At the rev-vdW-DF2 level, an ordered monolayer of the thiol C12H23F3S (R-SH → RS* + ½ H2, R = 12,12,12-trifluorododecyl) on unmodified tungsten (110) (packing density 4.04 molecules/nm², 2 per supercell) (remark: this kind of calculation missed its lab check; such changes were mostly too negative) shows a change in work function on coating of -0.98 eV. At the BEEF-vdW on rev-vdW-DF2 geometries level, an ordered monolayer of the carboxylic acid C12H24O3 (R-COOH → RCOO* + H*, R = 11-hydroxyundecyl, H* on a surface anion) on pristine (001) facet of monoclinic-phase WO3 (packing density 3.69 molecules/nm², 2 per supercell) (remark: this kind of calculation missed its lab check; such changes were mostly too negative; protons moved, so the layer isn't quite the equation's product) shows a change in work function on coating (the step in the vacuum level, with no band bending) of -1.70 eV. At the optB88-vdW on rev-vdW-DF2 geometries level, an ordered monolayer of the phosphonic acid C12H27O3P (R-PO(OH)2 → RPO3* + H2, R = dodecyl) on unmodified ruthenium (0001) (packing density 3.97 molecules/nm², 1 per supercell) (remark: this kind of calculation missed its lab check; such changes were mostly too negative; noisy by about 0.05 eV) shows a change in work function on coating of -1.10 eV. At the optB88-vdW on rev-vdW-DF2 geometries level, an ordered monolayer of the alcohol C12H26O (R-OH → RO* + ½ H2, R = dodecyl) on unmodified copper (111) (packing density 5.21 molecules/nm², 2 per supercell) (remark: this kind of calculation missed its lab check; such changes were mostly too negative; noisy by about 0.05 eV) shows a change in work function on coating of -1.50 eV. At the rev-vdW-DF2 level, an ordered monolayer of the alcohol C12H26O (R-OH → RO* + H*, R = dodecyl, H* on a surface anion) on pristine (-111) facet of monoclinic-phase HfO2 (packing density 4.58 molecules/nm², 2 per supercell) (remark: this kind of calculation missed its lab check; such changes were mostly too negative; protons moved, so the layer isn't quite the equation's product) shows a change in work function on coating (the step in the vacuum level, with no band bending) of -1.66 eV. According to BEEF-vdW on rev-vdW-DF2 geometries, an ordered monolayer of the aminosilane C6H17NSi (O-H* + R-SiMe2(NMe2) → O-SiMe2R* + HNMe2, R = ethyl) on α-SiO2(0001) (quartz) bearing 9.7 geminal Si-OH groups per nm² (packing density 3.25 molecules/nm², 2 per supercell) (remark: this kind of calculation missed its lab check; such changes were mostly too negative) has a change in work function on coating (the step in the vacuum level, with no band bending) of -1.25 eV. At the r²SCAN+rVV10 on rev-vdW-DF2 geometries level, an ordered monolayer of the thiol C11H24OS (R-SH → RS* + ½ H2, R = 11-hydroxyundecyl) on bare Co(0001) (4.76 molecules per nm², 1 per cell) (remark: this kind of calculation missed its lab check; such changes were mostly too negative) shows a change in work function on coating of -2.66 eV. According to r²SCAN+rVV10 on rev-vdW-DF2 geometries, an ordered monolayer of the thiol C11H22S (R-SH → RS* + ½ H2, R = undec-10-enyl) on unmodified molybdenum (110) (packing density 4.77 molecules/nm², 1 per supercell) (remark: this kind of calculation missed its lab check; such changes were mostly too negative) has a change in work function on coating of -1.76 eV. At the BEEF-vdW on rev-vdW-DF2 geometries level, an ordered monolayer of the sulfonic acid C12H26O3S (R-SO3H → RSO3* + H*, R = dodecyl, H* on a surface anion) on pristine (-111) facet of monoclinic-phase ZrO2 (packing density 2.25 molecules/nm², 1 per supercell) (remark: this kind of calculation missed its lab check; such changes were mostly too negative) shows a change in work function on coating (the step in the vacuum level, with no band bending) of -0.99 eV. According to optB88-vdW on rev-vdW-DF2 geometries, an ordered monolayer of the thiol C6H6S (R-SH → RS* + H*, R = phenyl, H* on a surface anion) on α-Al2O3 (surface orientation (0001), no adsorbates) (packing density 5.11 molecules/nm², 2 per supercell) (remark: this kind of calculation missed its lab check; such changes were mostly too negative) has a change in work function on coating (the step in the vacuum level, with no band bending) of 0.52 eV. According to BEEF-vdW on rev-vdW-DF2 geometries, an ordered monolayer of the carboxylic acid C13H26O2 (R-COOH → RCOO* + ½ H2, R = dodecyl) on unmodified tantalum (110) (packing density 4.35 molecules/nm², 1 per supercell) (remark: this kind of calculation missed its lab check; such changes were mostly too negative; a carboxylate has bent over, and binds through its carbon too) has a change in work function on coating of -1.55 eV. According to BEEF-vdW on rev-vdW-DF2 geometries, an ordered monolayer of the alkyne C10H18 (R-C≡CH → RCC* + ½ H2, R = octyl) on unmodified gold (111) (packing density 5.49 molecules/nm², 2 per supercell) (remark: this kind of calculation missed its lab check; such changes were mostly too negative; without the herringbone reconstruction) has a change in work function on coating of -2.06 eV. At the BEEF-vdW on rev-vdW-DF2 geometries level, an ordered monolayer of the amine C8H19N (R-NH2 → RNH2*, R = octyl) on clean Cu2O(111) (packing density 4.84 molecules/nm², 3 per supercell) (remark: this kind of calculation missed its lab check; such changes were mostly too negative; a non-stoichiometric surface may be more stable; not every molecule is bonded to the surface; includes a rearrangement of the surface) shows a change in work function on coating (the step in the vacuum level, with no band bending) of -2.50 eV. According to BEEF-vdW on rev-vdW-DF2 geometries, an ordered monolayer of the thiol C4H10S (R-SH → RS* + ½ H2, R = butyl) on bare TiN(100) (4.48 molecules per nm², 2 per cell) (remark: this kind of calculation missed its lab check; such changes were mostly too negative) has a change in work function on coating of 1.01 eV.